Calculated properties

orthorhombic MgSnAsP (101) (space group I212121) was studied in r²SCAN+rVV10, where its specific surface energy equals 0.90 J m-2.

rhombohedral Y2NiIr3 (10-17) (space group R-3m) (no spin) was studied in DFT-r2SCAN, where its specific surface energy equals 2.03 J m-2.

B2 ScCo (111) was studied in DFT-r2SCAN, where its specific surface energy equals 2.04 J m-2.

cubic TaNbTc2 (210) (space group Fm-3m) was studied in DFT-r2SCAN, where its specific surface energy equals 3.36 J m-2.

cubic La12Ni6Ga (111) (space group Im-3) (no spin) was studied in DFT-r2SCAN, where its specific surface energy equals 0.84 J m-2.

Within DFT-r2SCAN, tetragonal Y2IrAl8 (113) (space group P4/mmm) is found to have a specific surface energy of 1.47 J m-2.

Within r²SCAN+D4, the (01-13) surface of SbTe2 (space group P-3m1) is found to have a specific surface energy of 0.20 J m-2.

Within DFT-r2SCAN, tetragonal Cu2MgO4 (211) (space group I41/a) is found to have a specific surface energy of 1.42 J m-2.

orthorhombic Mg4Hg11NiS16 (100) (space group Fmm2) was studied in r²SCAN+rVV10 (remark: perhaps lowered by a distortion), where its specific surface energy equals 0.58 J m-2.

tetragonal Be7Cd8SnGe16P32 (103) (space group I-4) was studied in DFT-r2SCAN, where its specific surface energy equals 0.72 J m-2.

The (110) surface of Ca3Ga2Ge4O14 (space group C2) was studied in DFT-r2SCAN, where its specific surface energy equals 1.17 J m-2.

cubic Fe13Ge3 (100) (space group Pm-3m) was studied in DFT-r2SCAN, where its specific surface energy equals 1.86 J m-2.

Within DFT-r2SCAN, the (10-1) surface of Pd4Cu3 (space group C2/m) (remark: perhaps lowered by a distortion) is found to have a specific surface energy of 1.60 J m-2.

The (211) surface of YCu9Sn2 (space group P4/mbm) was studied in DFT-r2SCAN, where its specific surface energy equals 1.43 J m-2.

Within DFT-r2SCAN, tetragonal MgCdSn2P4 (103) (space group I-4) (remark: may be polar) is found to have a specific surface energy of 0.84 J m-2.

Within DFT-PBEsol, orthorhombic MgGa2SiN4 (230) (space group Pmn21) is found to have a specific surface energy of 1.82 J m-2.

The (110) face of auricupride (Cu3Au) was studied in RPBE, where its specific surface energy equals 1.09 J m-2.

B1 GaN (331) was studied in DFT-r2SCAN, where its specific surface energy equals 1.10 J m-2.

Within DFT-r2SCAN, delta-TaNi3 (100) (no spin) is found to have a specific surface energy of 2.50 J m-2.

orthorhombic Mg3Hg12RuS16 (210) (space group Fmm2) was studied in r²SCAN+rVV10 (remark: perhaps lowered by a distortion), where its specific surface energy equals 0.50 J m-2.

Within DFT-r2SCAN, hexagonal YNi4In6 (30-31) (space group P-6m2) (no spin) is found to have a specific surface energy of 1.03 J m-2.

rhombohedral NbW8 (5-4-13) (space group R-3) was studied in DFT-r2SCAN, where its specific surface energy equals 3.63 J m-2.

monoclinic Ti5Nb2Mo5 (110) (space group C2/m) was studied in DFT-r2SCAN, where its specific surface energy equals 2.54 J m-2.

Within DFT-r2SCAN, D03 FeCo3 (100) is found to have a specific surface energy of 2.68 J m-2.